Ni2Al3 [No. 164], Co dissolved, rich limits from the elemental reference phases or the onset of spontaneous vacancy formation, neglecting secondary compound phases; optB86b-vdW on r²SCAN geometries (remark: the same calculation in r2SCAN missed its lab check); equilibrium activation energy for diffusion by the Ni vacancy mechanism, relative to its most stable site (Ni-rich limit) 4.64 eV; activation energy for Ni-vacancy-mediated diffusion at equilibrium under Al-rich conditions, referenced to the most stable site 3.09 eV
trinickel silicide [No. 221], W dissolved, rich limits from the elemental reference phases or the onset of spontaneous vacancy formation, neglecting secondary compound phases; PBEsol on r²SCAN geometries (remark: the same calculation in r2SCAN missed its lab check; this route is in doubt); equilibrium activation energy for diffusion by the Ni vacancy mechanism, relative to its most stable site (Ni-rich limit) 4.65 eV; activation energy for Ni-vacancy-mediated diffusion at equilibrium under Si-rich conditions, referenced to the most stable site 1.75 eV